Computed values

Within r2SCAN+U, Li₂Al₂VO₅ in R3m is found to have a largest atomic moment of 1.95 μB, a magnetisation of 0.00 T and a lead of parallel spins over the best other order of -328 meV per magnetic atom.
Ni₄Pd₃Cu in P4/mmm was studied in DFT (r2SCAN), where its density equals 10.32 g/cm³, its cohesive energy equals 4.35 eV/atom and its states at Fermi level equals 0.718 per eV per atom.
Within r2SCAN+rVV10, InSbTe₂ in R-3m is found to have a computed band gap of 0.0 eV.
Within r2SCAN+rVV10, La₃NbS₅ in Amm2 is found to have a density of 5.42 g/cm³, an energy above competing phases of 53 meV/atom, a cohesive energy of 6.08 eV/atom and a states at Fermi level of 0.21 per eV per atom.
Mn2Al5 in P4/mbm was studied in DFT (r2SCAN), where its shear modulus equals 68 GPa and its Young's modulus equals 168 GPa.
Y₂GeS in I4₁/amd was studied in G₀W₀@HSE06 with spin-orbit coupling, where its inversion energy by G0W0 (negative if inverted) equals 0.66 eV, its margin of the class by G0W0 equals 0.66 eV and its lasting inversion energy by G0W0 equals 0.66 eV.
Within DFT (r2SCAN), LaPd6Si3 in P21/c is found to have a formation energy of -0.8 eV per atom.
Within hybrid DFT (HSE06), BeB₉O₁₃(OH)₃ in P1 is found to have a computed least direct gap of 9.47 eV.
Within DFT (r2SCAN), Cm₂Zr₂O₇ in Fd-3m is found to have a volume of 14 Å³ per atom.
Within DFT (r2SCAN), Ti₄CrMnInAl in P4/mmm is found to have a magnetic moment of 0.0 μB per atom.
Sc4InN5 in R-3m was studied in DFT (r2SCAN), where its volume equals 12 Å³ per atom.
Within DFT (r2SCAN), Mn₂Ga in P6₃/mmc is found to have a shear modulus of 53 GPa and a Young's modulus of 130 GPa.